clean (0001) surface of cobalt, surface Co atom (bonded to 9 Co, and to O and C of the adsorbate; 0.1 Å above the adsorbate-free surface's top heavy atom) beside the adsorbed product of the step W(CO)5* → W(CO)4* + CO* (earlier: W(CO)6 dissociates at its bond to CO), at a coverage of 1.19/nm²
functional: r2SCAN ΔSCF on r2SCAN+rVV10 geometries
remark: its lab check passed, but had no case like this; the product may have lower forms; about the mean of a spin-split line
core-level Co 2p3/2 binding-energy shift (relative to the substrate's own line): -0.10 eV
initial-state part of the Co 2p3/2 shift (relative to the substrate's own line): -0.10 eV
final-state (screening) part of the Co 2p3/2 shift (relative to the substrate's own line): 0.00 eV

p(2×2)-O/Ir(111) (0.25 ML, fcc hollow), Co atom (bonded to 7 C, and to Ir of the surface) of intact adsorbed CoCp(CO)2, at a coverage of 0.98/nm²
functional: RPBE ΔSCF on r2SCAN+rVV10 geometries
remark: not checked against measurements; at best metastable, as a reacted form is lower; a bond of the surface opens; less sure for a transition metal in a compound
core-level Co 2p3/2 binding-energy shift (relative to Co bonded to 7 C in gaseous CoCp(CO)2, after adding the adsorbate-free surface's work function): -1.88 eV